Simulation summary

Q: What does r²SCAN+rVV10 give for a B adatom on Ni(100) (remark: not checked against measurements)?
A: The ΔE_ads from the free atom (negative = exothermic) is -7.003 eV.

Q: What does r²SCAN+rVV10 give for an In adatom on Mo(211) (remark: this method missed its lab check on metal adatoms; the slab's magnetism may be an artefact)?
A: The ΔE_ads from the free atom (negative = exothermic) is -3.963 eV.

Task: estimate the DFT-PBEsol result for an Os adatom on Cu(111) (remark: the same calculation in r2SCAN+rVV10 missed its lab check on metal adatoms).
Answer: ΔE_ads from the free atom (negative = exothermic) -4.324 eV

Task: estimate the r²SCAN+rVV10 result for a single P adatom on bare monoclinic HfO2(-111) (remark: not checked against measurements).
Answer: ΔE_ads from the free atom (negative = exothermic) -1.984 eV

Task: estimate the DFT-PBEsol result for a single Sn adatom on Pd(100) (remark: the same calculation in r2SCAN+rVV10 missed its lab check on metal adatoms).
Answer: ΔE_ads from the free atom (negative = exothermic) -5.774 eV

Q: What does DFT-PBEsol give for a single Al adatom on monolayer h-BN under 1.5% of biaxial tension (remark: the same calculation in r2SCAN+rVV10 missed its lab check on metal adatoms)?
A: The ΔE_ads from the free atom (negative = exothermic) is -0.408 eV.

Task: estimate the r²SCAN+rVV10 result for an isolated Pd adatom on NH-terminated TiN(111) (1 ML NH on the sites of the next N layer) (remark: this method missed its lab check on metal adatoms; an idealized termination).
Answer: ΔE_ads from the free atom (negative = exothermic) -1.499 eV

Q: What does rev-vdW-DF2 give for an individual Cr adatom on a bare (1̄11)-oriented monoclinic ZrO₂ substrate (remark: the same calculation in r2SCAN+rVV10 missed its lab check on metal adatoms)?
A: The ΔE_ads from the free atom (negative = exothermic) is -1.465 eV.

Task: estimate the RPBE result for a Pd adatom on Hf(0001) (remark: the same calculation in r2SCAN+rVV10 missed its lab check on metal adatoms; the slab's magnetism may be an artefact).
Answer: ΔE_ads from the free atom (negative = exothermic) -4.523 eV

Task: estimate the DFT-PBEsol result for an isolated Cu adatom on Au(111) under 3% biaxial tensile strain (remark: the same calculation in r2SCAN+rVV10 missed its lab check on metal adatoms).
Answer: ΔE_ads from the free atom (negative = exothermic) -3.129 eV

Task: estimate the DFT-PBEsol result for a single Os adatom on W(110) (remark: the same calculation in r2SCAN+rVV10 missed its lab check on metal adatoms).
Answer: ΔE_ads from the free atom (negative = exothermic) -8.724 eV

Q: What does DFT-PBEsol give for a single Al adatom on bare MgO(100) (remark: the same calculation in r2SCAN+rVV10 missed its lab check on metal adatoms)?
A: The ΔE_ads from the free atom (negative = exothermic) is -1.405 eV.

Q: What does r²SCAN+rVV10 give for a single S adatom on one-layer WS₂ (remark: not checked against measurements)?
A: The ΔE_ads from the free atom (negative = exothermic) is -1.864 eV.

Task: estimate the RPBE result for a single Co adatom on Ru(0001) with Mg in a quarter of its top layer (remark: the same calculation in r2SCAN+rVV10 missed its lab check on metal adatoms; the added element's arrangement is assumed).
Answer: ΔE_ads from the free atom (negative = exothermic) -3.867 eV

Task: estimate the HSE06+D3(BJ)//r²SCAN+rVV10 result for an isolated Pd atom on the clean (101) surface of anatase-phase TiO₂ (remark: the same calculation in r2SCAN+rVV10 missed its lab check on metal adatoms).
Answer: ΔE_ads from the free atom (negative = exothermic) -1.398 eV

Task: estimate the HSE06+D3(BJ)//r²SCAN+rVV10 result for a single Mg adatom on one-layer WSe₂ (remark: the same calculation in r2SCAN+rVV10 missed its lab check on metal adatoms; D3's coefficients switch near this geometry).
Answer: ΔE_ads from the free atom (negative = exothermic) -0.414 eV

Task: estimate the r²SCAN+rVV10 result for a lone Ni ad-atom directly on InP(110), with no layer in between (remark: this method missed its lab check on metal adatoms; the adatom is metastable, as it's lower once it enters or rearranges the surface; it lies within the top layers, so is no ordinary adatom).
Answer: ΔE_ads from the free atom (negative = exothermic) -3.685 eV

Task: estimate the DFT-PBEsol result for a single W adatom on Pt(1 ML, pseudomorphic)/Ir(111) (remark: the same calculation in r2SCAN+rVV10 missed its lab check on metal adatoms; the added element's arrangement is assumed).
Answer: ΔE_ads from the free atom (negative = exothermic) -5.642 eV

Task: estimate the r²SCAN+rVV10 result for a Re adatom on Al(111) (remark: this method missed its lab check on metal adatoms; the adatom is metastable, as it's lower once it enters or rearranges the surface; functionals disagree on its spin).
Answer: ΔE_ads from the free atom (negative = exothermic) -4.120 eV

Task: estimate the r²SCAN+rVV10 result for a single Au adatom on Ag(111) under 1.5% of biaxial tension (remark: this method missed its lab check on metal adatoms).
Answer: ΔE_ads from the free atom (negative = exothermic) -3.159 eV

Task: estimate the r²SCAN+rVV10 result for a single O adatom on bare CoSi2(111), ending in a Si-Co-Si trilayer (remark: not checked against measurements).
Answer: ΔE_ads from the free atom (negative = exothermic) -5.534 eV

Q: What does r²SCAN+rVV10 give for a single Cu adatom on V(110) (remark: this method missed its lab check on metal adatoms; the slab's magnetism may be an artefact)?
A: The ΔE_ads from the free atom (negative = exothermic) is -3.854 eV.

Q: What does rev-vdW-DF2 give for one nickel atom adsorbed on a 1T-phase ZrS₂ monolayer (remark: the same calculation in r2SCAN+rVV10 missed its lab check on metal adatoms; the program warned about an electronic state)?
A: The ΔE_ads from the free atom (negative = exothermic) is -4.721 eV.

Task: estimate the rev-vdW-DF2 result for an individual gallium atom adsorbed on Si(111) whose outermost atoms are each terminated by one fluorine atom (remark: the same calculation in r2SCAN+rVV10 missed its lab check on metal adatoms; an idealized termination).
Answer: ΔE_ads from the free atom (negative = exothermic) -1.653 eV

Task: estimate the DFT-PBEsol result for a single Cu adatom on one layer of pseudomorphic Cu on Pt(111) (remark: the same calculation in r2SCAN+rVV10 missed its lab check on metal adatoms; the added element's arrangement is assumed).
Answer: ΔE_ads from the free atom (negative = exothermic) -3.264 eV

Q: What does r²SCAN+rVV10 give for a lone Fe ad-atom directly on InAs(110), with no layer in between (remark: this method missed its lab check on metal adatoms; the adatom is metastable, as it's lower once it enters or rearranges the surface; it lies within the top layers, so is no ordinary adatom; functionals disagree on its spin)?
A: The ΔE_ads from the free atom (negative = exothermic) is -2.598 eV.

Task: estimate the RPBE result for a lone Co adatom on two epitaxial Nb monolayers strained to the in-plane lattice of the underlying Ta(110) (remark: the same calculation in r2SCAN+rVV10 missed its lab check on metal adatoms; functionals disagree on its spin; the added element's arrangement is assumed).
Answer: ΔE_ads from the free atom (negative = exothermic) -3.876 eV